Computed values

loss of hydrogen to the surface, cyclo[CH(SiH)CHCHCHCH]* → cyclo[CH(Si)CHCHCHCH]* + H*, on Ni-terminated δ-Ni₂Si(100) (axes b < a < c) by r2SCAN+rVV10//rev-vdW-DF2 (remark: not checked against measurements) -> energy of reaction with all species adsorbed separately -0.19 eV
one Ar atom on free-standing monolayer h-BN with a divacancy, in its physisorption well by r2SCAN+rVV10 -> magnetic moment from the integrated net spin density 0.00 μ_B
gas-phase dissociative electron attachment e⁻ + Cu(CO)2 → Cu(CO)⁻ (as loosely held pieces) + CO by ωB97M-V//ωB97X-D3(BJ) (remark: not checked against measurements; a ground state's spin is unsure) -> thermodynamic energy threshold E_thr at 0 K 0.18 eV
SiMe4 adsorbed on bare Ru(0001), coverage 0.99 per nm², intact by r2SCAN+rVV10 -> net QTAIM charge of the adsorbate 0.01 e, adsorption-induced work function change -0.95 eV
amorphous InGaZnO4 of low density (4.75 g/cm³), O atom (bonded to 2 In and 1 Ga; 3.26 Å from the defect) at an O vacancy (charge +2; the missing O was bonded to 3 In and 1 Ga; nearest metals In at 2.4 Å, In at 2.6 Å, Ga at 2.7 Å, In at 3.0 Å and Zn at 3.6 Å) by LAK on r2SCAN geometries (remark: such values missed their lab check; a learned potential made the glass; the structure isn't a minimum in HSE06; includes a lasting rearrangement of the glass) -> ¹⁷O C_Q 5.10 MHz
a-InGaZnO (In:Ga:Zn = 1:3:6), Zn atom (neighbours O at 1.94, 1.95, 1.98 and 2.18 Å; nearest metal Ga at 2.78 Å; 2.96 Å from the defect) at interstitial H (charge 0; as H on metal; nearest metals Zn at 1.8 Å, Ga at 2.8 Å, Zn at 2.9 Å, Zn at 3.0 Å and Zn at 3.2 Å) by r²SCAN (remark: a learned potential made the glass; the structure isn't a minimum in HSE06; this form is never the stable one in HSE06) -> local s spin magnetization inside the PAW sphere -0.001 electrons, p-orbital spin population in the atom's PAW sphere -0.001 electrons, atomic d spin population ρ_d within the PAW radius 0.000 electrons
a-InGaZnO (In:Ga:Zn = 3:1:2), H atom (neighbours Zn at 1.77 Å (which has 4 O), In at 1.88 Å (5 O); nearest O at 2.40 and 2.66 Å) at interstitial H (charge -1; as H on metal; nearest metals Zn at 1.8 Å, In at 1.9 Å, Zn at 2.5 Å, In at 2.7 Å and Ga at 3.3 Å) by LAK on r2SCAN geometries (remark: such values missed their lab check, which had only other elements; a learned potential made the glass; usually not the lowest form at this charge; includes a lasting rearrangement of the glass) -> ²H quadrupole coupling constant C_Q 0.059 MHz, quadrupolar asymmetry 0.27
charge-compensated La/Al co-doped polar orthorhombic Hf₀.₅Zr₀.₅O₂ (Pca2_1) with La on 3.12% and Al on 3.12% of cation sites and vacancies on 1.56% of O sites, stress-free, one quasi-random Hf15Zr15LaAlO63 cell, uniform polarization reversal through the tetragonal structure by GGA-PBEsol (remark: the same calculation in r2SCAN+rVV10 missed its lab check; the tetragonal structure is distorted; real films switch at far lower fields) -> theoretical intrinsic coercivity from the steepest slope of the polarization-reversal path, forward 17.2 MV/cm, theoretical intrinsic coercivity from the steepest slope of the polarization-reversal path, backward 9.1 MV/cm
interstitially incorporated H close to where the SiO₂ film meets the Si(001) substrate in model 2, 7.3 Å into the Si from interface 1, bonded to 2 Si at charge +1, bonded to 1 Si at charge -1 by r²SCAN (remark: one site in one model; its depth differs with its charge; the same calculation in HSE06 missed its lab check) -> trap energy E_T − E_V for the +1/-1 transition, referenced to the Si valence band 0.58 eV
Sc-substituted polar orthorhombic Hf₀.₅Zr₀.₅O₂ with Sc on 6.25% of cation sites and 1.56% of the O sites vacant to compensate it, clamped to the polar phase's (111) plane at -1% biaxial strain, in its own lowest orientation, one quasi-random Hf15Zr15Sc2O63 cell by r2SCAN+rVV10 (remark: not checked against measurements) -> energy above the polar Pca2_1 film -0.6 meV per formula unit
fluorinated monoclinic ZrO2(001), with 7.5 bridging F per nm² by r2SCAN+rVV10 (remark: a thin slab's edges, which may be those of its other face) -> valence-band maximum (VBM) referenced to the vacuum level -8.13 eV, CBM energy relative to vacuum -3.70 eV
Al cluster of 6 atoms on the hydroxylated α-Al₂O₃(0001) surface, with 15.3 bridging OH per nm², lowest form found, unreacted with the surface by r2SCAN+rVV10 (remark: this method missed its lab check; rests on an intact structure that is metastable against reacting with the surface) -> per-atom dissociation energy of the supported cluster into isolated adatoms 1.29 eV, ΔE per atom relative to bulk metal 1.13 eV, E_bind per atom, free-atom reference (positive = stable) 2.61 eV, splitting energy into 4-atom + 2-atom adsorbed clusters 3.23 eV, splitting energy into 3-atom + 3-atom adsorbed clusters 2.54 eV
loss of one I atom from adsorbed MoOI to the Mo(110) surface, leaving MoO* and I* by optB88-vdW//rev-vdW-DF2 (remark: the same calculation in rev-vdW-DF2 missed its lab check) -> reaction barrier measured from the adsorbed reactant 0.31 eV
the gas-phase ion-pair formation e⁻ + Ru(PhEt)(cod) → Ru(PhEt)⁻ + cod⁺ + e⁻, PhEt: ethylbenzene, cod: 1,5-cyclooctadiene by PBE0-D3(BJ)//ωB97X-D3(BJ) (remark: not checked against measurements) -> thermodynamic energy threshold E_thr at 0 K 11.60 eV
gas-phase ligand-exchange reaction Rh(CH₂CHCH₂)₃ + SiH₂Cl₂ → Rh(CH₂CHCH₂)₂Cl + SiH₂ClCH₂CHCH₂ by ωB97X-D3(BJ) -> d(Rh–Cl) of the new bond in the first product 2.34 angstrom, Rh–Cl Mayer bond order in the first product (new bond) 0.78, Hirshfeld charge q(Rh) in the first product 0.38 e, length of the newly formed Si–C bond in the second product 1.87 angstrom, BO_Mayer(Si–C) of the new bond in product 2 1.05, Hirshfeld partial charge q(Si) in the second product 0.34 e
amorphous SiOₓ with x = 1.75 (modelled as Si40O70), reaction Si-O + H2O → Si-OH + H-O of one molecule with one Si-O bond, at one 1.63 Å bond picked for a low transition state, with the attacked Si bonded to 4 O, and the leaving O to 2 Si at an angle of 137° to the bond, at the transition state by r2SCAN+rVV10 (remark: the glass is a bond-switching model) -> imaginary wavenumber ν̃‡ with the spectator glass atoms fixed 885 cm-1, distance between the attacked Si and the leaving O 1.93 angstrom, distance of the molecule's oxygen atom from the attacked silicon atom 1.76 angstrom, interatomic distance between the reacting molecule's O and the migrating H 1.15 angstrom, leaving O–transferred H separation 1.28 angstrom
clean stepped Si(001)-2×1 with rebonded SB steps, reaction BH3(g) → BH2* + H* (dissociative adsorption) at two neighbouring rebonded atoms at a step's foot (bare Si and bare Si), 4.73 nm² cell by r2SCAN+rVV10 (remark: not checked against measurements; a structure isn't fully relaxed; the steps were kept buckled, though a level form with spins is lower in some methods) -> energy change on going from the separated reactants to the product -2.33 eV
C₂H₂ on Ir(111) by detailed balance with unit sticking on optB88-vdW//rev-vdW-DF2 (remark: the same calculation in rev-vdW-DF2 missed its lab check on binding energies) -> log₁₀ of the desorption rate coefficient in s⁻¹ at 200 °C -13.0, log₁₀ of the desorption rate coefficient in s⁻¹ at 300 °C -7.7, log₁₀ of the desorption rate coefficient in s⁻¹ at 400 °C -4.0
gas-phase reaction CoHCl → Co + HCl by PBE0-D3(BJ) (remark: not checked against measurements) -> ΔH_rxn at 298 K 198.4 kJ mol⁻¹, entropy change of the reaction at 298 K and 1 bar 108 J/(mol K)
F on O's site in amorphous In-Zn oxide (In:Zn = 5:1), charge +1, as a fluoride ion, with F bonded to In at 2.22 Å, In at 2.29 Å, In at 2.34 Å by r²SCAN (remark: a learned potential made the glass) -> highest harmonic frequency from a partial Hessian of the defect atoms only 342 cm-1, Bader charge q_Bader of that F -0.81 e
Si-for-Ni substitution at the Σ5 (310)[001] symmetric tilt grain boundary in NiAl of CsCl type, substituting on the most open Ni site, one solute atom per 0.78 nm² by r²SCAN (remark: not checked against measurements; the solute relaxes over 1 Å off that site) -> segregation energy E_seg (zero: solute substituting in bulk NiAl, negative: bound) -1.19 eV
cubic Y2O3 [Ia-3], vacancy of Y, charge +1, spin 1, on the Y site with 6 O at a mean 2.28 Å, about C1 symmetry, nucleus: O with 4 Y at 2.29 to 2.31 Å, 6.38 Å from the atom with the most spin, mean of 2 alike by HSE (remark: the state is in doubt) -> isotropic hyperfine parameter a for ¹⁷O -1.53 MHz, b(¹⁷O) in A∥ = a + 2b -1.51 MHz, eQV_zz/h at the ¹⁷O nucleus 0.94 MHz, η_EFG 0.78, net spin within the atom's Voronoi cell 0.016 electrons, p-orbital spin population in the atom's PAW sphere 0.014 electrons
polar o-phase (Pca21) HfO₂ (110) film with 8 layers of metal ions and vacuum on both sides, polar axis c, bare by r2SCAN+rVV10 (remark: not checked against measurements) -> cation sublattice layer spacing L1–L2 (L1 at the surface, both faces averaged) 1.296 angstrom, cation sublattice layer spacing L2–L3 (L1 at the surface, both faces averaged) 2.208 angstrom, cation sublattice layer spacing L3–L4 (L1 at the surface, both faces averaged) 1.482 angstrom, cation sublattice layer spacing L4–L5 (L1 at the surface, both faces averaged) 2.115 angstrom
hybrid organosilica glass (SiCOH) with CH₂ substituted for one in four bridging oxygens (simulation cell Si₃₂C₁₆O₄₈H₃₂), reaction Si-O + HBr → Si-Br + H-O of one molecule with one Si-O bond, at one 1.63 Å bond picked for a low transition state, with the attacked Si bonded to 3 O and 1 C, and the leaving O to 2 Si at an angle of 130° to the bond by r2SCAN on r2SCAN+rVV10 geometries (remark: not checked against measurements; the glass is a bond-switching model) -> energy of the unreacted molecule adjacent to the bond vs. the isolated molecule and guest-free glass 0.02 eV